Relaxed structures from a DFT study of Be on Bi's site in BiSbTe3 (P2/m)

They can include metastable forms and reference structures, such as a clean host or a free molecule. Learned potentials proposed many of the starting structures, and made any amorphous part.

A periodic cell (BeBi9Sb10Te30, charge +1), relaxed in r2SCAN+rVV10 with forces of up to 0.14 eV/Å left:
50
Lattice="-7.5259 8.6777 0.0044 5.0161 4.3389 10.3884 2.5098 8.6777 -10.3928" pbc="T T T"
Sb 1.284 10.684 -8.467
Bi -2.461 13.194 -8.327
Te -3.507 18.007 -7.174
Te 0.016 8.683 -6.707
Te 0.125 12.981 -6.73
Te -3.958 15.325 -6.488
Te -1.202 6.55 -3.767
Te -1.272 10.859 -3.77
Te -5.119 13.047 -3.661
Te 2.354 13.018 -3.731
Te -1.243 15.191 -3.748
Te 2.403 8.786 -3.628
Sb 1.195 6.514 -1.969
Bi -2.5 8.706 -2.032
Sb 1.212 10.901 -1.982
Bi -2.505 13.015 -2.049
Bi 5.05 13.024 -2.011
Sb 1.241 15.166 -2.019
Bi -2.482 17.433 -2.037
Sb -6.329 10.814 -1.946
Te 0.005 4.305 -0.066
Te 7.425 12.982 -0.128
Te -0.017 8.692 -0.002
Te 3.703 10.892 0.006
Te -0.026 13.101 0.028
Te 3.722 6.479 0.104
Te -3.821 10.726 0.14
Te 3.786 15.28 0.09
Te -0.027 17.355 0.084
Te -3.935 6.783 0.209
Be -4.181 8.794 1.664
Bi 2.616 4.465 1.956
Sb -1.186 6.492 1.994
Sb 6.181 10.849 1.972
Sb -1.196 10.904 2.013
Bi 2.45 8.753 2.076
Bi 2.431 13.105 2.072
Sb -1.171 15.277 2.052
Te -2.481 8.65 3.475
Te 5.069 8.727 3.716
Te -2.448 13.002 3.725
Te 1.214 6.52 3.773
Te 1.192 10.894 3.81
Te 1.201 15.27 3.823
Te 3.792 6.558 6.625
Te -3.757 10.855 6.607
Te -0.107 8.689 6.697
Te -0.117 12.982 6.699
Bi 2.548 8.694 8.318
Sb -1.277 10.865 8.388

A periodic cell (BeBi9Sb10Te30, charge -1), relaxed in r2SCAN+rVV10:
50
Lattice="-7.5259 8.6777 0.0044 5.0161 4.3389 10.3884 2.5098 8.6777 -10.3928" pbc="T T T"
Sb 1.342 10.819 -8.45
Bi -2.459 13.127 -8.415
Te -3.534 15.645 -7.066
Te 0.122 8.681 -6.733
Te 0.121 12.969 -6.744
Te -1.216 6.513 -3.741
Te 2.426 8.661 -3.706
Te -1.245 10.839 -3.746
Te -5.089 13.049 -3.697
Te 2.396 12.983 -3.706
Te -1.3 15.058 -3.67
Sb -6.329 10.83 -2.087
Sb 1.226 6.505 -1.981
Bi -2.509 8.674 -1.996
Sb 1.242 10.836 -2.014
Bi 5.107 12.99 -2.018
Sb 1.246 15.105 -1.983
Bi -2.523 17.323 -2.001
Bi -2.558 12.928 -1.926
Te -3.771 6.458 -0.096
Te 0.008 4.321 -0.035
Te 0.005 8.661 0.01
Te 3.744 10.851 -0.002
Te -0.004 12.979 0.016
Te -3.761 15.178 0.021
Te 3.765 15.159 -0.014
Te 0.005 17.343 -0.007
Te -3.955 10.493 0.311
Sb -1.286 6.517 1.928
Sb 6.378 10.954 1.889
Bi 2.501 4.319 2.028
Sb -1.313 10.827 1.995
Sb -1.221 15.222 2.015
Bi 2.513 8.704 2.069
Bi 2.488 13.041 2.057
Be -4.814 9.037 2.514
Te -2.613 8.655 3.578
Te 1.338 2.048 3.663
Te 1.153 6.494 3.731
Te 5.162 8.701 3.677
Te -2.425 12.978 3.692
Te 1.197 10.834 3.777
Te 1.223 15.254 3.753
Te 3.823 6.471 6.583
Te -3.73 10.774 6.613
Te -0.129 8.613 6.672
Te -0.067 12.999 6.672
Bi 2.46 8.699 8.396
Sb -1.278 10.792 8.352
Te -2.506 12.99 10.31

A periodic cell (BeBi9Sb10Te30, charge -1), relaxed in r2SCAN+rVV10 with forces of up to 0.17 eV/Å left:
50
Lattice="-7.5259 8.6777 0.0044 5.0161 4.3389 10.3884 2.5098 8.6777 -10.3928" pbc="T T T"
Sb 1.291 10.819 -8.47
Bi -2.457 13.123 -8.41
Be -2.509 17.438 -7.285
Te 0.098 8.693 -6.753
Te 0.117 12.98 -6.758
Te -3.689 15.401 -6.794
Te 3.822 10.731 -6.716
Te -1.231 6.516 -3.77
Te -1.228 10.874 -3.767
Te -1.223 15.173 -3.758
Te 2.43 8.7 -3.712
Te -5.118 13.028 -3.716
Te 2.44 13.019 -3.699
Sb -6.334 10.844 -2.166
Bi -2.492 8.703 -2.051
Sb 1.221 15.161 -2.079
Bi -2.49 17.328 -2.066
Sb 1.218 6.509 -2.012
Sb 1.245 10.873 -2.038
Bi 5.122 13.04 -1.965
Bi -2.57 12.935 -1.932
Te -0.001 4.369 -0.021
Te 3.752 6.515 -0.014
Te -3.817 6.578 -0.044
Te -7.459 8.671 -0.025
Te -0.004 8.673 -0.019
Te -3.767 10.842 -0.031
Te 3.77 10.863 -0.008
Te 0.008 13.031 -0.041
Te 3.77 15.212 0.006
Te 0.016 17.382 -0.025
Sb -1.298 6.517 1.903
Sb -1.36 10.873 1.913
Sb 6.342 10.966 1.877
Bi 2.495 4.314 1.992
Bi 2.506 8.719 2.049
Bi 2.478 13.037 2.015
Sb -1.231 15.252 1.999
Te -2.634 8.697 3.535
Te -2.424 13.021 3.649
Te 1.165 6.499 3.698
Te 5.132 8.701 3.667
Te 1.183 10.859 3.73
Te 1.226 15.254 3.721
Te 3.766 6.537 6.59
Te -3.73 10.876 6.643
Te -0.074 13.045 6.625
Te -0.069 8.694 6.666
Bi 2.437 8.755 8.432
Sb -1.271 10.834 8.351

A periodic cell (BeBi19Sb20Te60, charge -1), relaxed in r2SCAN+rVV10:
100
Lattice="10.0357 4.3389 -10.3972 -2.5098 13.0166 10.3928 12.5419 4.3389 10.384" pbc="T T T"
Te 7.602 4.34 -6.728
Te 11.309 6.359 -6.728
Te 9.964 4.354 -3.677
Te 6.323 6.487 -3.724
Te 13.854 6.519 -3.736
Te 9.97 8.683 -3.689
Sb 8.734 6.51 -1.999
Sb 16.297 6.533 -2.012
Bi 12.55 8.704 -2.035
Sb 8.762 10.851 -2.012
Bi 4.964 4.262 -1.927
Te 3.722 2.123 -0.028
Te 7.511 4.336 0.013
Te 3.744 6.507 0.011
Te 11.278 6.512 0.029
Te 7.519 8.684 0.003
Te 15.049 8.683 0.004
Te 11.27 10.858 0.009
Te 18.828 10.853 0.004
Te 7.526 13.028 -0.019
Te 15.037 13.033 0.006
Sb 21.361 10.791 1.919
Sb 13.724 15.183 1.918
Sb 6.331 15.271 1.929
Bi 2.512 4.267 1.996
Bi 9.993 4.33 2.037
Sb 6.271 6.515 1.994
Sb 13.793 6.5 1.975
Bi 2.487 8.669 2.041
Bi 10.011 8.698 2.037
Bi 17.543 8.677 2.021
Sb 6.286 10.882 2
Sb 13.803 10.853 1.984
Bi 17.547 13.035 2.031
Bi 10.048 13.099 1.982
Be 10 17.371 3.124
Te 20.157 12.97 3.649
Te 12.375 17.35 3.552
Te 5.062 4.325 3.674
Te 1.193 6.456 3.735
Te 16.238 6.506 3.742
Te 5.08 8.679 3.691
Te 12.605 8.672 3.678
Te 16.238 10.849 3.737
Te 8.723 10.907 3.732
Te 12.595 13.02 3.667
Te 5.12 13.061 3.665
Te 16.17 15.185 3.719
Te 8.806 15.343 3.65
Te 8.696 6.511 3.755
Te 11.344 6.524 6.629
Te 3.813 10.861 6.641
Te 11.345 10.867 6.638
Te 3.815 15.212 6.64
Te 18.868 15.185 6.625
Te 7.459 4.352 6.723
Te 3.812 6.533 6.658
Te -0.075 8.685 6.694
Te 7.449 8.697 6.696
Te 14.975 8.694 6.696
Te 7.451 13.043 6.712
Te 14.978 13.036 6.705
Te 11.354 15.207 6.666
Te 14.966 17.375 6.701
Bi 2.502 13.03 8.341
Bi 17.573 12.994 8.349
Bi 17.562 17.352 8.344
Bi 10.136 4.347 8.433
Sb 6.235 6.499 8.365
Sb 13.773 6.518 8.364
Bi 10.028 8.686 8.361
Bi 2.461 8.765 8.446
Sb 13.772 10.85 8.393
Sb -1.274 10.851 8.383
Sb 6.24 10.856 8.396
Bi 10.036 13.029 8.37
Sb 6.241 15.197 8.396
Sb 13.783 15.195 8.413
Bi 10.036 17.371 8.392
Te 12.54 8.671 10.359
Te 8.768 10.848 10.384
Te 1.21 10.903 10.364
Te -2.438 13.02 10.382
Te 4.985 13.019 10.378
Te 12.537 13.018 10.388
Te 8.764 15.187 10.398
Te 16.301 15.188 10.395
Te 12.541 17.358 10.402
Te 16.32 19.531 10.393
Sb 3.663 15.183 12.334
Sb 11.294 10.823 12.381
Bi 7.471 13.015 12.425
Sb 11.289 15.183 12.371
Bi 15.063 17.359 12.419
Te 10.081 12.992 14.062
Te 6.122 15.168 14.116
Te 13.723 15.18 14.134
Te 10.083 17.339 14.07
Te 8.835 15.196 17.027
Te 12.465 17.367 17.061

A periodic cell (BeBi9Sb10Te30, charge -1), relaxed in r2SCAN+rVV10:
50
Lattice="-7.5259 8.6777 0.0044 5.0161 4.3389 10.3884 2.5098 8.6777 -10.3928" pbc="T T T"
Sb 1.345 10.833 -8.481
Bi -2.442 13.14 -8.435
Te -3.546 15.623 -7.039
Te 0.132 8.703 -6.751
Te 0.14 12.989 -6.765
Te -1.202 6.532 -3.764
Te -1.232 10.868 -3.765
Te 2.438 8.69 -3.729
Te 2.42 13.002 -3.726
Te -5.076 13.071 -3.719
Te -1.274 15.084 -3.692
Sb -6.315 10.852 -2.115
Sb 1.239 6.529 -2.006
Bi -2.494 8.699 -2.024
Sb 1.255 10.86 -2.035
Bi 5.127 13.013 -2.026
Sb 1.252 15.128 -2.019
Bi -2.501 17.34 -2.028
Bi -2.561 12.932 -1.924
Te 0.022 4.343 -0.057
Te -3.769 6.496 -0.105
Te 0.019 8.687 -0.017
Te 3.761 10.876 -0.02
Te 0.01 13.006 -0.008
Te -3.75 15.198 0.002
Te 3.778 15.182 -0.033
Te 0.021 17.364 -0.025
Te -3.906 10.577 0.229
Sb -1.276 6.534 1.899
Sb 6.379 10.972 1.868
Bi 2.514 4.338 2.006
Sb -1.309 10.855 1.957
Bi 2.499 13.06 2.035
Sb -1.208 15.247 1.992
Bi 2.521 8.725 2.05
Be -4.844 8.996 2.57
Te -2.606 8.678 3.539
Te 1.343 2.065 3.636
Te 1.163 6.514 3.713
Te 5.173 8.729 3.657
Te 1.205 10.859 3.748
Te -2.412 13.001 3.667
Te 1.236 15.276 3.73
Te 3.831 6.494 6.563
Te -3.714 10.808 6.593
Te -0.057 13.02 6.644
Te -0.114 8.643 6.65
Sb -1.264 10.818 8.328
Bi 2.472 8.724 8.379
Te -2.479 13.014 10.298

A periodic cell (BeBi9Sb10Te30, charge +1), relaxed in HSE06:
50
Lattice="-7.5259 8.6777 0.0044 5.0161 4.3389 10.3884 2.5098 8.6777 -10.3928" pbc="T T T"
Sb 1.239 10.662 -8.497
Bi -2.442 13.208 -8.346
Te -3.543 17.955 -7.231
Te 0.118 12.989 -6.767
Te 0.021 8.671 -6.743
Te -3.985 15.33 -6.521
Te -1.197 6.552 -3.741
Te -1.276 10.849 -3.742
Te 2.321 13.036 -3.688
Te -1.24 15.181 -3.691
Te 2.401 8.767 -3.598
Te -5.116 13.047 -3.635
Sb 1.186 6.497 -1.966
Bi -2.499 8.708 -2.02
Sb 1.22 10.89 -1.988
Bi -2.505 13.002 -2.042
Bi 5.069 13.027 -1.992
Sb 1.227 15.16 -2.022
Bi -2.484 17.443 -2.022
Sb -6.329 10.822 -1.933
Te 0.013 4.302 -0.079
Te 7.423 12.992 -0.116
Te -0.018 8.694 -0.002
Te 3.704 10.894 0.001
Te -0.021 13.105 0.036
Te 3.712 6.477 0.102
Te -3.82 10.731 0.135
Te 3.802 15.287 0.105
Te -0.034 17.35 0.095
Te -3.957 6.796 0.215
Be -4.177 8.807 1.648
Bi 2.651 4.494 1.94
Sb -1.186 6.501 1.997
Sb 6.179 10.836 1.969
Sb -1.194 10.907 2.013
Sb -1.167 15.284 2.044
Bi 2.45 8.762 2.063
Bi 2.424 13.108 2.065
Te -2.464 8.657 3.434
Te 1.214 6.533 3.734
Te 5.075 8.734 3.698
Te -2.437 12.991 3.704
Te 1.191 10.898 3.778
Te 1.198 15.271 3.784
Te 3.799 6.565 6.658
Te -0.099 8.691 6.734
Te -3.738 10.853 6.668
Te -0.129 12.97 6.725
Bi 2.569 8.692 8.327
Sb -1.262 10.857 8.386

A periodic cell (BeBi9Sb10Te30, charge -1), relaxed in HSE06:
50
Lattice="-7.5259 8.6777 0.0044 5.0161 4.3389 10.3884 2.5098 8.6777 -10.3928" pbc="T T T"
Sb 1.302 10.789 -8.471
Bi -2.449 13.099 -8.41
Be -2.5 17.396 -7.309
Te 0.105 8.676 -6.771
Te 0.125 12.97 -6.779
Te -3.683 15.379 -6.81
Te 3.82 10.707 -6.744
Te -1.211 6.506 -3.725
Te 2.431 8.68 -3.675
Te -1.217 10.849 -3.728
Te -5.126 13.021 -3.673
Te 2.419 12.998 -3.667
Te -1.199 15.167 -3.713
Sb -6.332 10.819 -2.124
Sb 1.226 15.134 -2.055
Sb 1.225 6.497 -1.998
Bi -2.489 8.678 -2.029
Sb 1.245 10.848 -2.027
Bi 5.142 13 -1.959
Bi -2.477 17.307 -2.037
Bi -2.573 12.919 -1.917
Te -3.791 6.522 -0.066
Te 0.005 4.342 -0.023
Te 3.756 6.498 -0.006
Te -0.006 8.661 -0.014
Te -3.763 10.822 -0.008
Te 3.766 10.853 0.015
Te 0.004 13.008 -0.024
Te 3.778 15.184 0.015
Te 0.021 17.368 -0.011
Sb -1.3 6.488 1.906
Sb -1.354 10.858 1.904
Sb 6.331 10.936 1.891
Bi 2.505 4.297 1.994
Bi 2.488 8.699 2.043
Bi 2.471 13.018 2.018
Sb -1.231 15.238 1.99
Te -2.639 8.679 3.494
Te 5.132 8.685 3.636
Te -2.424 12.998 3.625
Te 1.151 6.481 3.67
Te 1.172 10.839 3.7
Te 1.208 15.243 3.695
Te 3.811 6.482 6.632
Te -0.079 8.669 6.705
Te -3.71 10.83 6.66
Te -0.076 13.019 6.672
Bi 2.451 8.738 8.441
Sb -1.265 10.807 8.354
Te -2.469 12.992 10.361

A periodic cell (BeBi9Sb10Te30, net moment 1 μB), relaxed in HSE06 with forces of up to 0.10 eV/Å left:
50
Lattice="-7.5259 8.6777 0.0044 5.0161 4.3389 10.3884 2.5098 8.6777 -10.3928" pbc="T T T"
Sb 1.304 10.793 -8.46
Bi -2.461 13.095 -8.401
Be -2.493 17.381 -7.29
Te 0.107 8.674 -6.758
Te 0.124 12.974 -6.769
Te -3.694 15.363 -6.795
Te 3.821 10.704 -6.736
Te -1.208 6.507 -3.739
Te 2.428 8.676 -3.694
Te -1.216 10.855 -3.747
Te -5.125 13.019 -3.68
Te 2.411 12.994 -3.698
Te -1.196 15.176 -3.733
Sb -6.327 10.82 -2.115
Sb 1.231 15.133 -2.065
Sb 1.228 6.489 -2.007
Bi -2.485 8.679 -2.046
Sb 1.244 10.841 -2.042
Bi 5.139 12.999 -1.978
Bi -2.474 17.315 -2.049
Bi -2.56 12.922 -1.926
Te -3.797 6.529 -0.054
Te 0.01 4.335 -0.023
Te 3.759 6.505 -0.007
Te -0.008 8.665 -0.013
Te -3.761 10.826 -0.008
Te 3.756 10.847 0.011
Te 0.006 13.011 -0.021
Te 3.773 15.176 0.014
Te 0.023 17.369 -0.019
Sb -1.306 6.506 1.922
Sb -1.352 10.86 1.921
Sb 6.333 10.937 1.893
Bi 2.501 4.296 1.997
Bi 2.471 13.019 2.033
Sb -1.233 15.237 1.993
Bi 2.484 8.699 2.056
Te -2.624 8.674 3.532
Te 5.131 8.683 3.643
Te -2.423 13.006 3.637
Te 1.144 6.473 3.686
Te 1.164 10.834 3.721
Te 1.204 15.231 3.713
Te 3.809 6.501 6.628
Te -3.701 10.834 6.635
Te -0.072 8.671 6.693
Te -0.079 13.023 6.661
Sb -1.262 10.812 8.347
Bi 2.46 8.739 8.436
Te -2.48 12.986 10.348

A periodic cell (BeBi9Sb10Te30, charge +1), relaxed in DD-RSH-CAM:
50
Lattice="-7.5259 8.6777 0.0044 5.0161 4.3389 10.3884 2.5098 8.6777 -10.3928" pbc="T T T"
Sb 1.261 10.675 -8.481
Bi -2.448 13.202 -8.329
Te -3.541 17.975 -7.214
Te 0.028 8.674 -6.718
Te 0.129 12.981 -6.739
Te -3.97 15.329 -6.485
Te -1.201 6.553 -3.768
Te -1.279 10.853 -3.77
Te 2.335 13.033 -3.712
Te -5.121 13.052 -3.662
Te -1.245 15.181 -3.725
Te 2.396 8.772 -3.62
Bi -2.509 13.007 -2.052
Sb 1.188 6.504 -1.97
Bi -2.503 8.706 -2.034
Sb 1.215 10.893 -1.991
Bi 5.058 13.03 -2.004
Sb 1.234 15.167 -2.024
Bi -2.486 17.434 -2.036
Sb -6.332 10.816 -1.945
Te 0.009 4.306 -0.076
Te 7.438 12.988 -0.114
Te -0.019 8.694 -0.001
Te 3.706 10.892 0.005
Te -0.023 13.103 0.033
Te 3.716 6.48 0.104
Te -3.816 10.732 0.138
Te 3.791 15.286 0.096
Te -0.029 17.35 0.091
Te -3.95 6.793 0.214
Be -4.186 8.804 1.653
Bi 2.636 4.48 1.953
Sb -1.186 6.495 2.001
Sb 6.186 10.843 1.975
Sb -1.192 10.906 2.017
Bi 2.454 8.756 2.078
Bi 2.434 13.107 2.076
Sb -1.172 15.277 2.053
Te -2.477 8.655 3.451
Te 5.08 8.732 3.719
Te -2.441 12.989 3.726
Te 1.217 6.525 3.767
Te 1.194 10.896 3.807
Te 1.203 15.27 3.815
Te 3.795 6.561 6.63
Te -3.742 10.858 6.642
Te -0.101 8.692 6.706
Te -0.13 12.978 6.7
Bi 2.557 8.691 8.314
Sb -1.269 10.861 8.384

A periodic cell (BeBi9Sb10Te30, charge -1), relaxed in DD-RSH-CAM:
50
Lattice="-7.5259 8.6777 0.0044 5.0161 4.3389 10.3884 2.5098 8.6777 -10.3928" pbc="T T T"
Sb 1.307 10.787 -8.468
Bi -2.448 13.1 -8.399
Be -2.497 17.394 -7.292
Te 0.131 12.966 -6.755
Te -3.682 15.378 -6.781
Te 0.107 8.672 -6.747
Te 3.825 10.706 -6.716
Te -1.216 6.505 -3.753
Te -1.223 10.853 -3.759
Te 2.426 8.682 -3.699
Te -5.124 13.029 -3.699
Te 2.426 12.998 -3.69
Te -1.205 15.16 -3.737
Sb -6.334 10.823 -2.127
Sb 1.229 15.139 -2.058
Bi -2.48 17.31 -2.051
Sb 1.225 6.499 -2.004
Bi -2.495 8.68 -2.04
Sb 1.243 10.849 -2.031
Bi 5.132 13 -1.973
Bi -2.573 12.922 -1.931
Te -3.798 6.533 -0.063
Te 0.006 4.339 -0.025
Te 3.757 6.5 -0.003
Te -7.473 8.655 -0.028
Te -0.005 8.663 -0.014
Te -3.774 10.813 -0.007
Te 3.764 10.852 0.014
Te 0.005 13.009 -0.024
Te 3.774 15.184 0.015
Te 0.023 17.364 -0.012
Sb -1.3 6.487 1.911
Sb -1.35 10.855 1.908
Sb 6.331 10.931 1.897
Bi 2.507 4.295 2.004
Bi 2.475 13.02 2.031
Sb -1.228 15.232 1.993
Bi 2.489 8.696 2.054
Te -2.632 8.675 3.517
Te 1.155 6.479 3.701
Te 5.137 8.688 3.658
Te 1.17 10.838 3.728
Te -2.421 12.994 3.65
Te 1.214 15.246 3.726
Te 3.798 6.489 6.604
Te -3.714 10.833 6.631
Te -0.078 13.021 6.646
Te -0.079 8.67 6.68
Sb -1.264 10.811 8.349
Bi 2.452 8.734 8.426

A periodic cell (BeBi9Sb10Te30, net moment 1 μB), relaxed in DD-RSH-CAM:
50
Lattice="-7.5259 8.6777 0.0044 5.0161 4.3389 10.3884 2.5098 8.6777 -10.3928" pbc="T T T"
Sb 1.306 10.792 -8.456
Bi -2.46 13.094 -8.393
Be -2.49 17.38 -7.27
Te -3.691 15.361 -6.765
Te 0.107 8.67 -6.732
Te 3.827 10.704 -6.708
Te 0.125 12.97 -6.745
Te -1.214 6.506 -3.77
Te -1.224 10.858 -3.778
Te -1.205 15.17 -3.759
Te 2.427 8.678 -3.718
Te -5.122 13.025 -3.705
Te 2.418 12.995 -3.721
Bi -2.487 8.679 -2.056
Sb -6.33 10.824 -2.12
Sb 1.231 15.137 -2.069
Bi -2.476 17.317 -2.059
Sb 1.226 6.491 -2.012
Sb 1.242 10.843 -2.046
Bi 5.129 13 -1.991
Bi -2.56 12.925 -1.938
Te 0.011 4.333 -0.024
Te -3.805 6.539 -0.05
Te 3.759 6.506 -0.006
Te -0.007 8.666 -0.014
Te -3.769 10.819 -0.006
Te 3.756 10.846 0.01
Te 0.007 13.011 -0.021
Te 3.769 15.177 0.014
Te 0.024 17.366 -0.019
Sb -1.304 6.503 1.926
Sb -1.348 10.857 1.925
Sb 6.333 10.933 1.898
Bi 2.502 4.297 2.005
Bi 2.474 13.02 2.043
Sb -1.231 15.232 1.996
Bi 2.485 8.697 2.064
Te -2.617 8.671 3.555
Te 1.15 6.473 3.717
Te 5.134 8.686 3.666
Te -2.423 13.003 3.663
Te 1.211 15.235 3.743
Te 1.165 10.832 3.752
Te 3.797 6.505 6.598
Te -3.708 10.837 6.605
Te -0.077 13.026 6.635
Te -0.067 8.671 6.667
Sb -1.262 10.813 8.341
Bi 2.461 8.737 8.426
Te -2.474 12.987 10.346
